{"formula": "Ta at the Cu(111)/TaN(0001) coincidence interface with N-terminated WC-type TaN", "case": "one solute atom per 0.66 nm², matched at 4:3 surface cells, rotated by 30°, TaN strained by -0.6% and -0.6%", "xc": "r²SCAN", "remark": "this method missed its lab check; an idealized interface, with no sites tried inside the TaN; the two sides sheared, so it depends on the coverage; the fracture surfaces are metastable", "Rice-Wang change in the work of separation per solute atom (negative if embrittling) (solute on the Cu fracture surface) [eV]": 3.01, "change in the work of separation per area (solute on the Cu fracture surface) [J/m²]": 0.73}
{"formula": "Cl at the Mo(110)/bcc Ta(110) coincidence interface", "case": "one solute atom per 0.63 nm², matched at 9:8 surface cells, rotated by 19.5°, Ta strained by 1.1% and 1.1%", "xc": "RPBE", "remark": "the same calculation in r2SCAN missed its lab check; an idealized interface, with no sites tried inside the Ta; an atom of the conductor has entered the other material", "Rice-Wang change in the work of separation per solute atom (negative if embrittling) (solute on the Mo fracture surface) [eV]": -5.28}
{"formula": "F segregated at the Σ9 (114)[1-10] symmetric tilt grain boundary in fcc Rh", "case": "one solute atom per 1.23 nm²", "xc": "RPBE", "remark": "only its sign in r2SCAN was checked against measurements; the fracture surfaces are metastable", "Rice-Wang change in the work of separation per solute atom (negative if embrittling) (solute at its most stable site on either fracture surface) [eV]": -3.45}
{"formula": "Ni segregated at the Σ9 (221)[1-10] symmetric tilt grain boundary in fcc Cu", "case": "one solute atom per 0.77 nm²", "xc": "RPBE", "remark": "only its sign in r2SCAN was checked against measurements", "Rice-Wang change in the work of separation per solute atom (negative if embrittling) (solute at its most stable site on either fracture surface) [eV]": 0.03}
{"formula": "C substituting for Si at the Σ3 (112)[1-10] symmetric tilt grain boundary in fluorite CoSi2", "case": "one solute atom per 1.04 nm²", "xc": "GGA-PBEsol", "remark": "not checked against measurements; the fracture surfaces are metastable", "Rice-Wang change in the work of separation per solute atom (negative if embrittling) (solute left where the cleavage finds it) [eV]": -0.46}
{"formula": "Ag-doped Σ3 (111)[1-10] symmetric tilt grain boundary in bcc Mo", "case": "one solute atom per 0.69 nm²", "xc": "r²SCAN", "remark": "only its sign was checked against measurements", "Rice-Wang change in the work of separation per solute atom (negative if embrittling) (solute left where the cleavage finds it) [eV]": -0.79, "change in the work of separation per area (solute left where the cleavage finds it) [J/m²]": -0.18}
{"formula": "Al-site Cl at the commensurate IrAl(110)/TaN(0001) heterointerface, with TaN in the WC structure type and Ta-terminated", "case": "one solute atom per 1.14 nm², matched at 9:16 surface cells, rotated by 5.9°, TaN strained by -0.4% and -4.2%", "xc": "RPBE", "remark": "the same calculation in r2SCAN missed its lab check; an idealized interface, with no sites tried inside the TaN; the conductor would break within itself first", "Rice-Wang change in the work of separation per solute atom (negative if embrittling) (solute on the IrAl fracture surface) [eV]": -2.08}
{"formula": "Cl substituting for Ir at the Σ3 (112)[1-10] symmetric tilt grain boundary in CsCl-type IrAl", "case": "one solute atom per 0.88 nm²", "xc": "RPBE", "remark": "not checked against measurements", "Rice-Wang change in the work of separation per solute atom (negative if embrittling) (solute at its most stable site on either fracture surface) [eV]": -5.12}